* Li$_{2}$Al$_{2}$SeS$_{3}$ in C2, #5: PBEsol0 (remark: doubtful: it includes the strain energy of another functional's geometry) mixing enthalpy with respect to I-42d LiAlS$_{2}$ and I-42d LiAlSe$_{2}$ 3.474 meV per atom